First-principles data

Calculations on La4Se3S2O2 (space group Amm2) (at 1 GPa) with B3LYP yield a theoretical band gap E<sub>g</sub> of 2.44 eV.
With rigid-ion Morse (force field), we obtain for BaCaTi<sub>2</sub>O<sub>6</sub> (space group P4mm) (remark: doubtful: it relaxed to a cell whose proportions differ from the given one's by over 8%) a volume of 12.1 Å³/atom.
With SevenNet-0+D3(BJ) (machine-learned potential), we obtain for HfPtSe<sub>4</sub> (space group P2/m) a bulk modulus of 52 GPa.
Calculations on TaMoS<sub>2</sub>Se<sub>2</sub> (space group P3m1) (-3% (0001) biaxial strain) with DFT (LDA) yield an average DOS within approximately ±0.2 eV of the Fermi level of 0.450 states/eV per atom.